- hydroxylated α-cristobalite SiO₂(101) (single silanols, 4.9 OH/nm²), reaction O-Ti(C5Me5)(OMe)2* + H2O → O-Ti(C5Me5)(OH)(OMe)* + MeOH (co-reactant's ligand exchange; following O-H* + Ti(C5Me5)(OMe)3 → O-Ti(C5Me5)(OMe)2* + MeOH; the grafted Ti is bonded to one O of the surface), A_cell = 1.63 nm²: rev-vdW-DF2//r2SCAN+rVV10 (remark: not checked against measurements) adsorption energy before reaction (negative if bound) -0.68 eV, reaction energy (from the separated reactants to the separated products) 0.20 eV, reaction energy (from the separated reactants to the separated products, at the best site found) -0.01 eV, reaction energy (from the separated reactants to the adsorbed products, before desorption) 0.03 eV, desorption energy of the gaseous product 0.17 eV
- H/Ge(110) at a coverage of one H on every top-layer Ge atom, etch step (*Ge)(*GeH)2GeCl + HF(g) → (*Ge)(*GeH)GeClF + *GeH2 (HF breaking the Ge-Ge chain bond), A_cell = 1.36 nm²: r2SCAN+rVV10 (remark: not checked against measurements) adsorption energy before reaction (negative if bound) -0.32 eV, reaction energy (from the separated reactants to the product) 0.90 eV, reaction energy (from the separated reactants to the product, at the best site found) 0.81 eV